At the DFT-PBEsol level, Ga2Mg3O6 (R3m, #160) (-2.4% (0001) biaxial strain, out-of-plane dimension fixed) (remark: without LO-TO splitting) shows a top optical phonon of 717 cm-1.

According to SevenNet-0 (machine-learned potential), Ba2N2H (C2/c, #15) (-1% isotropic strain within the (001) plane) has a lowest optical phonon at the zone centre (negative if imaginary) of 66.36 cm⁻¹.